Formula  Space group  System  Method  Remark  log10 permeability in atoms/(m·s) at 100 °C  log10 permeability in atoms/(m·s) at 400 °C  log10 permeability in atoms/(m·s) at 800 °C
ZrN  Fm-3m  P migration by the interstitial mechanism, at rest P takes a site of N and pushes that atom out, under 1 bar each of PH3 and H2, as if the solution stayed dilute and no compound formed  PBEsol + harmonic transition-state theory on rescaled r2SCAN geometries and vibrations  not checked against measurements; the small cell strains the saddle, raising its energy  -91.5  -40.3  -16.4